Computed values

RhZnGa (C2/m) / r2SCAN / average atomic basin volume of rhodium from Bader analysis 17.2 Å^3 / average atomic basin volume of zinc from Bader analysis 12.2 Å^3 / average atomic basin volume of gallium from Bader analysis 12.3 Å^3
Er2CuGe4O12 (P-1) / r2SCAN+U / average atomic basin volume of erbium from Bader analysis 12.8 Å^3 / average atomic basin volume of copper from Bader analysis 10.5 Å^3 / average atomic basin volume of germanium from Bader analysis 7.8 Å^3 / average atomic basin volume of oxygen from Bader analysis 15.0 Å^3